Formula  Symmetry  System  Method  Remark  Defect formation enthalpy ΔHf [eV]
tantalum germanide (TaGe2)  P3_112, trigonal  neutral vacant Ge site, Ge-rich environment, 27 atoms per supercell  PET-MAD-S 1.6 (machine-learned potential)  -  0.85
cobalt nickel sulfide (CoNi5S8)  I-4m2, tetragonal  neutral interstitial S, 28-site supercell, all Δμ = 0 relative to the elemental phases  MACE-MPA-0 (machine-learned potential)  -  2.17
CaTi4O8  R-3m  neutral Ti vacancy (site 1 of 2), 26-atom cell, from the pure elements  SCAN+rVV10  doubtful: it includes the strain energy of another functional's geometry  7.77
CsAgPSe3  P2_1/c, monoclinic  neutral vacant Se site (site 3 of 3), 24-site supercell, all Δμ = 0 relative to the elemental phases  rev-vdW-DF2  doubtful: it includes the strain energy of another functional's geometry  0.70
ordered Sn0.125Ge0.125Si0.75  Pmm2, orthorhombic  neutral vacant Sn site, 32-site supercell, all Δμ = 0 relative to the elemental phases  optB86b-vdW  doubtful: it includes the strain energy of another functional's geometry  2.04
TiCuAl2  P1  neutral Al vacancy (next to 9 Al and 3 Cu), 36-atom cell, from the pure elements  HSE06  doubtful: it includes the strain energy of another functional's geometry  1.40
Ti4CrCN4  C2/m, monoclinic  neutral C-on-N antisite defect (next to 2 Cr and 4 Ti), 30-site supercell, all Δμ = 0 relative to the elemental phases  PBEsol  not the ground state  1.56
TlAlF4  C2/c  neutral F vacancy (1-fold site), 24-atom cell, from the pure elements  r2SCAN  -  6.06
tantalum vanadium molybdenum carbide (TaVMoC2)  R3m, rhombohedral  neutral Mo-on-vanadium antisite defect, 35-site supercell, all Δμ = 0 relative to the elemental phases  HSE06  doubtful: it includes the strain energy of another functional's geometry  1.35
In3AlAs4  P3m1  neutral In-on-Al antisite, 32-atom cell, from the pure elements  PET-MAD-S 1.6 (machine-learned potential)  -  0.31
Ag-Cu compound Ag4Cu  C2/m, monoclinic  neutral vacant Ag site, Cu-rich environment, 30 atoms per supercell  PET-OMat-S (machine-learned potential)  -  0.82
Ti-Ni-Ag-Al compound Ti4NiAgAl6  Imm2, orthorhombic  neutral Ni-on-Al antisite defect (site 4 of 6), 24-site supercell, all Δμ = 0 relative to the elemental phases  HSE06  doubtful: it includes the strain energy of another functional's geometry  0.55
Ta3W2  I4/mmm  neutral Ta vacancy (8-fold site), 25-atom cell, W-rich  r2SCAN  -  5.13
lanthanum bismuth telluride (LaBiTe)  Pnma, orthorhombic  neutral vacant Bi site, 24-site supercell, all Δμ = 0 relative to the elemental phases  PBEsol  -  1.46
Ge7Si5  Pm, monoclinic  neutral vacant Ge site (site 5 of 7), Ge-rich environment, 24 atoms per supercell  r2SCAN  -  3.26
yttrium platinum silicide (YPtSi2)  P2_1/m, monoclinic  neutral vacant Si site (4-fold site), 32-site supercell, all Δμ = 0 relative to the elemental phases  optB86b-vdW  doubtful: it includes the strain energy of another functional's geometry  1.42